{"compound": "Ti3BO", "space_group": "Pnma", "method": "r²SCAN", "volume [Å³ per atom]": 11.5}
{"compound": "AgPt2S3", "space_group": "P-3m1", "system": "element: Ag", "method": "r²SCAN, harmonic", "root-mean-square displacement of Ag along one axis at 298 K by r2SCAN [Å]": 0.129}
{"compound": "Sr2MnGeO6", "space_group": "Fm-3m", "method": "r²SCAN", "density [g/cm³]": 6.01, "energy above competing phases [meV/atom]": 58, "cohesive energy [eV/atom]": 5.27}
{"compound": "SrZn2MoN4", "space_group": "P6522", "method": "r²SCAN", "calculated band gap [eV]": 1.80}
{"compound": "Fe16Al4Ge3O32", "space_group": "P1", "method": "HSE", "volume [Å³ per atom]": 10.4}
{"compound": "YCu3O6", "space_group": "C2/c", "method": "r²SCAN", "net magnetic moment [μB per atom]": 0.00}
{"compound": "RuInAs2", "space_group": "Pm", "method": "r²SCAN+rVV10", "volume [Å³ per atom]": 19.1}
{"compound": "MgPNS2", "space_group": "P2_1/c", "method": "r²SCAN+rVV10", "formation energy [eV per atom]": -0.88}